First-principles data

Task: estimate the RPBE + defect scattering theory result for interstitial chlorine in AlCu (space group #12) (displacing one copper atom from its site, cell setting with β = 125°) (remark: not checked against measurements; less reliable, as a host atom has left its site).
Answer: isotropic average of the dilute-limit defect resistivity per at.% 24.8 μΩ cm per at.%

Task: estimate the PBEsol + defect scattering theory result for the complex formed by a vacancy on the titanium sublattice and interstitial nitrogen in Ti₅Si₃ (space group #193) (vacant Ti site, Wyckoff position 4d) (remark: not checked against measurements; only the initial slope, as a whole at.% may add far less; only metastable, as the same atoms are lower as a pair).
Answer: isotropic average of the dilute-limit defect resistivity per at.% 107 μΩ cm per at.%

Q: What does RPBE + defect scattering theory give for the complex formed by a vacancy on the aluminum sublattice and interstitial carbon in Mo₃Al₈ (space group #12) (Al(4i) vacancy, first neighbor Mo at 2.55 Å, β = 101°) (remark: not checked against measurements; only the initial slope, as a whole at.% may add far less; may not be converged with the cell's size)?
A: The isotropic average of the dilute-limit defect resistivity per at.% is 1800 μΩ cm per at.%.

Task: estimate the RPBE + defect scattering theory result for the rearranged defect that replaces one Pd with C in PdSi (space group #62) (remark: not checked against measurements; less reliable, as a host atom has left its site).
Answer: isotropic average of the dilute-limit defect resistivity per at.% 35.7 μΩ cm per at.%